Simulation summary

crystal  system  functional  remark  result
amorphous InGaZnO4 surface carrying 6.9 × 10¹⁴ OH/cm²  band of the antisymmetric C-H stretch of CH3 bonded to Ga (2 modes per cell) at the reacting site after the step O-GaMe2* + H2O → O-GaMe(OH)* + CH4 (earlier: GaMe3 binds at O-H and loses Me as CH4), 1.2 nm² per periodic cell  rev-vdW-DF2  not checked against measurements; one small patch, and a learned potential made the glass; the product may have lower forms  infrared intensity (per cell, field normal to the surface) 0.2 km/mol
(101)-oriented alpha-cristobalite SiO2 with 4.9 Q3 Si-OH surface sites per nm²  band of the O-H stretch of hydrogen-bonded OH bonded to Si (the lower in wavenumber of 2 such; one mode per cell) at the reacting site after the step O-Hf(C5H5)(NMe2)2* → O-HfH(C5H5)(NMe2)* + MeN=CH2 (earlier: HfCp(NMe2)3 binds at O-H and loses NMe2 as HNMe2), 1.6 nm² per periodic cell  PBEsol  not checked against measurements; the product may have lower forms; rough, from few k-points  infrared intensity (per cell, summed over both in-plane directions) 850 km/mol
β-Si3N4(0001) surface terminated with 6.0 NH2 and 6.0 NH per nm²  band of the bend of NH bonded to two Si (2 modes per cell) at the reacting site before the step N-H* + SiCl4 → N-SiCl3* + HCl, 1.5 nm² per periodic cell  PBEsol  not checked against measurements; rough, from few k-points  infrared intensity (per cell, summed over both in-plane directions) 400 km/mol
(110)-oriented silicon with hydrogen surface termination outside the reaction site  band of the umbrella of GeH3 bonded to Ge (one mode per cell) at the reacting site after the step Ge2H6(g) → Ge2H5* + H* (at two bonded surface atoms (bare Si and bare Si)), 1.3 nm² per periodic cell  rev-vdW-DF2  not checked against measurements; the product may have lower forms  infrared intensity (per cell, field normal to the surface) 48 km/mol
2×1-reconstructed (100) face of germanium with one hydrogen atom chemisorbed on every dimer atom  band of the antisymmetric Hf-N stretch of N bonded to two C and Hf (mixed with the N-C stretch of CH2 bonded to C and N; one mode per cell) at the reacting site after the step Ge-H* + Hf(NEtMe)4 → Ge-Hf(NEtMe)3* + HNEtMe, 1.3 nm² per periodic cell  PBEsol  not checked against measurements; the product may have lower forms  infrared intensity (per cell, field normal to the surface) 0.2 km/mol
(0001)-oriented α-Al2O3 with a hydroxylated surface (15.3 bridging OH sites/nm²)  band of the O-H stretch of hydrogen-bonded OH bonded to two Al and Hf (2 modes per cell) at the reacting site before the step O-H* + O-Hf(OH)3* → (O)2Hf(OH)2* + H2O (earlier: HfCl4 binds at O-H and loses Cl as HCl, then H2O replaces the grafted group's Cl with OH, releasing HCl (three times)), 1.4 nm² per periodic cell  PBEsol  not checked against measurements; rough, from few k-points  infrared intensity (per cell, summed over both in-plane directions) 1700 km/mol
(-111) facet of monoclinic HfO2 hydroxylated to 2.3 terminal and 2.3 bridging OH sites per nm²  band of the bend of CH bonded to two C and Hf (the 2nd highest in wavenumber of 6 such; 2 modes per cell) at the reacting site after the step O-H* + HfCp2Cl2 → O-Hf(C5H5)2Cl* + HCl, 1.3 nm² per periodic cell  rev-vdW-DF2  not checked against measurements; the product may have lower forms  infrared intensity (per cell, field normal to the surface) 0.1 km/mol
AlN(10-10), with one OH on each top Al and one H on each top N  band of the Al-O stretch of O bonded to Al and Hf (mixed with the Hf-O stretch of O bonded to Al and Hf; one mode per cell) at the reacting site after the step O-H* + HfCl4 → O-HfCl3* + HCl, 0.9 nm² cell  r²SCAN+rVV10  not checked against measurements; the product may have lower forms  infrared intensity (per cell, field normal to the surface) 170 km/mol
mixed adlayer of H2S, SH and H on sphalerite-structure ZnS(110), formed by adsorbing one molecule per top-layer Zn and dissociating a third of the molecules  band of the S-H stretch of weakly hydrogen-bonded SH2 bonded to Zn (the higher in wavenumber of 2 such; one mode per cell) at the reacting site before the step S-H* + MoO2Cl2 → S-MoO2Cl* + HCl, 1.2 nm² per periodic cell  PBEsol  not checked against measurements; rough, from few k-points  infrared intensity (per cell, summed over both in-plane directions) 900 km/mol
Si0.5Ge0.5(100), with OH on each dimer's Si and H on its Ge, on alternate sides of the row  band of the Hf-O stretch of O bonded to Hf and Si (mixed with the Si-O stretch of O bonded to Hf and Si; motion of the slab's own bonds; one mode per cell) at the reacting site after the step O-H* + HfCl4 → O-HfCl3* + HCl, 1.2 nm² cell  PBEsol  not checked against measurements; one random arrangement of the alloy; the product may have lower forms  infrared intensity (per cell, field normal to the surface) 0.2 km/mol
otherwise clean Si0.75Ge0.25(001)-2×1  band of the Si-Cl stretch of Cl bonded to Si (one mode per cell) at the reacting site before the step Cl* + H* → HCl(g) (at the two atoms of one dimer (Si-Cl and Si-H)), 2.4 nm² per periodic cell  PBEsol  not checked against measurements; rough, from few k-points  infrared intensity (per cell, summed over both in-plane directions) 47 km/mol